DFT results

When Mn21Si2C6 [R3] is calculated with r²SCAN, the formation enthalpy is 0.01 eV per atom.